Q: What does HSE06@PBE give for MoWO6 [P4mm] (+3% uniaxial strain along [100], other dimensions held)?
A: The theoretical lowest direct bandgap is 1.772 eV.

Q: What does PBEsol give for Li2Co3BiO8 [R-3m] (in the Li2Co3TaO8 lattice)?
A: The theoretical lowest direct bandgap is 0.996 eV.

Q: What does HSE06 give for Rb2Pd3Se4 [Fddd] (-0.5% uniaxial strain along [010])?
A: The theoretical lowest direct bandgap is 1.846 eV.

Q: What does HSE06@PBE give for KLaO2 [R-3m] (biaxially strained by +1.2% in the (10-10) plane)?
A: The theoretical lowest direct bandgap is 5.335 eV.

Q: What does PBE give for Ba3HfTi2O9 [P4/mmm] (at 9 GPa)?
A: The theoretical lowest direct bandgap is 2.023 eV.

Q: What does HSE06@PBE give for Mg4Ta2Se9 [P-3c1]?
A: The theoretical lowest direct bandgap is 1.353 eV.

Task: estimate the PBE0@PBE result for MgSnO2 [P4mm] (at 2 GPa).
Answer: theoretical lowest direct bandgap 3.243 eV

Q: What does HSE06@PBE give for rock-salt strontium selenide [Fm-3m]?
A: The theoretical lowest direct bandgap is 3.784 eV.
In the lab, it shows a smallest direct gap of 4.47 eV (NaCl type, single crystal, 2 K, direct gap at X point).

Q: What does HSE06+D3(BJ) give for InAl2As2P [P3m1]?
A: The theoretical lowest direct bandgap is 2.261 eV.

Q: What does PBE give for Pb2LaTaO6 [C2/m]?
A: The theoretical lowest direct bandgap is 1.965 eV.

Q: What does LDA give for hexagonal diamond silicon (uniaxial strain ε = +1.2% along [1-100])?
A: The theoretical lowest direct bandgap is 0.780 eV.
In experiments on unstrained Si (diamond, Fd-3m), the smallest direct gap is 3.4 eV (approximate).

Q: What does HSE06@PBE give for ordered W0.25Mo0.75Se3 [Pm] (remark: doubtful: the step to a band edge, which was taken from another method's bands, may not hold here)?
A: The theoretical lowest direct bandgap is 0.845 eV.

Q: What does r2SCANh give for SrPbSbI [R3m] (in the SrPbAsI lattice)?
A: The theoretical lowest direct bandgap is 2.156 eV.

Q: What does PBEsol give for SnSiO4 [P-3m1] (on the lattice of GeSiO4)?
A: The theoretical lowest direct bandgap is 3.167 eV.

Task: estimate the HSE06@PBE result for an atomically thin sheet of ordered Sn0.5Ge0.5Se0.5Te0.5 (uniaxially strained by -1.6% along a shortest lattice vector).
Answer: theoretical lowest direct bandgap 1.075 eV

Q: What does LDA give for ordered Ba0.5Sr0.5WO4 [I-4]?
A: The theoretical lowest direct bandgap is 4.373 eV.